- HfWSiPd in Pmmm: DFT-PBE maximum distance from W to its first-shell neighbors 3.043 angstrom
- CoWP in Pnma, at 3 GPa: DFT-PBE maximum distance from W to its first-shell neighbors 3.084 angstrom, change in cell volume -1.072 %
- ordered W0.5Mo0.5N in Pmm2: DFT-r2SCAN maximum distance from W to its first-shell neighbors 2.192 angstrom
- SnWO5 in Pm, +2.25% biaxial strain in the (010) plane: DFT-r2SCAN maximum distance from W to its first-shell neighbors 2.090 angstrom, lattice strain Δd/d_0 of the (010) planes -0.641 %
- NbWO4 in Cmmm, +2.4% biaxial strain in the (001) plane: DFT-PBEsol maximum distance from W to its first-shell neighbors 2.046 angstrom, lattice strain Δd/d_0 of the (001) planes -1.573 %
- ordered W0.5Mo0.5Si2 in C2/m, +2% biaxial strain in the (001) plane: DFT-PBEsol maximum distance from W to its first-shell neighbors 2.663 angstrom, lattice strain Δd/d_0 of the (001) planes -0.893 %
- ordered W0.75Mo0.25S2 in Pmm2, +1.6% biaxial strain in the (010) plane: PBE+D3(BJ) maximum distance from W to its first-shell neighbors 2.418 angstrom, lattice strain Δd/d_0 of the (010) planes -0.515 %
- TiW in Cmmm, +0.8% biaxial strain in the (010) plane: DFT-PBE maximum distance from W to its first-shell neighbors 2.770 angstrom, lattice strain Δd/d_0 of the (010) planes -0.706 %
- TaWMo2N2 in P21/m, -3% uniaxial strain along [100]: DFT-PBEsol maximum distance from W to its first-shell neighbors 2.223 angstrom, avg. transverse strain ε_T 1.004 %
- ZnCdW2O8 in P2, +1.6% uniaxial strain along [100]: DFT-r2SCAN maximum distance from W to its first-shell neighbors 2.103 angstrom, avg. transverse strain ε_T -0.527 %
- WHf2SiO8 in Pm, at 1.5 GPa: DFT-r2SCAN maximum distance from W to its first-shell neighbors 2.080 angstrom, change in cell volume -0.579 %
- W2MoN3 in Imm2, +2.4% biaxial strain in the (001) plane: DFT-r2SCAN maximum distance from W to its first-shell neighbors 2.262 angstrom, lattice strain Δd/d_0 of the (001) planes -1.606 %
- ordered WSe1.75Te0.25 in Cm, -0.8% uniaxial strain along [010]: PBE+D3(BJ) maximum distance from W to its first-shell neighbors 2.712 angstrom, avg. transverse strain ε_T 0.132 %
- Ta2WPtSi4 in Pm, -1.5% uniaxial strain along [010]: DFT-PBE maximum distance from W to its first-shell neighbors 2.632 angstrom, avg. transverse strain ε_T 0.728 %
- ordered W0.25Mo0.75Te2 in Pm, +2% biaxial strain in the (001) plane: PBE+D3(BJ) maximum distance from W to its first-shell neighbors 2.923 angstrom, lattice strain Δd/d_0 of the (001) planes -1.845 %
- HfWO5 in Pmn21: DFT-PBEsol maximum distance from W to its first-shell neighbors 2.122 angstrom